{"compound": "hexagonal B2Ti", "space_group": "P6/mmm, hexagonal", "experiment": "formation enthalpy -72 kcal/mol, or -1.04 eV/atom (298 K)", "method": "optB86b-vdW on r2SCAN geometries", "formation energy per atom [eV/atom]": -1.10}